Zr₃Pd₄As₄ in I-42m | PBEsol | hole conductivity effective mass (directional harmonic mean) 0.361 m₀ | G_VRH 38.48 GPa | Hill-averaged Young's modulus 104.3 GPa | second-order elastic constant C11 151.4 GPa | second-order elastic constant C12 103.7 GPa
GaNbO₄ in P2/c | r²SCAN (remark: doubtful) | hole conductivity effective mass (directional harmonic mean) 2.130 m₀
RbCdP in P-6m2 | LDA | hole conductivity effective mass (directional harmonic mean) 0.196 m₀
KCsLiVTe4 in I-4 | r²SCAN (remark: doubtful) | hole conductivity effective mass (directional harmonic mean) 2.114 m₀
MgCdHgSe₃ in P-4m2 | r²SCAN | hole conductivity effective mass (directional harmonic mean) 0.290 m₀
Te₃SeO₈ in C2 | r²SCAN | hole conductivity effective mass (directional harmonic mean) 2.425 m₀ | maximum zone-centre phonon frequency ω_max of the modelled cell 815.5 cm⁻¹
Cd₃Zn₃S₂Se₄ in P3m1 | LDA | hole conductivity effective mass (directional harmonic mean) 0.236 m₀
Li₂SiSe₃ in Imm2 | LDA | hole conductivity effective mass (directional harmonic mean) 0.834 m₀
Sr3CaSO3 in Amm2 | r2SCAN+D3(BJ)-ATM | hole conductivity effective mass (directional harmonic mean) 0.809 m₀ | maximum zone-centre phonon frequency ω_max of the modelled cell 401.2 cm⁻¹
ReAlSn in I4mm | SOGGA (remark: doubtful: the gap is so narrow that the bands may be inverted) | hole conductivity effective mass (directional harmonic mean) 0.626 m₀
Zn₃Al₂O₆ in R3m | r²SCAN | hole conductivity effective mass (directional harmonic mean) 1.383 m₀
In2Ga3P3O3 in Pmm2 | SCAN+rVV10 | hole conductivity effective mass (directional harmonic mean) 0.268 m₀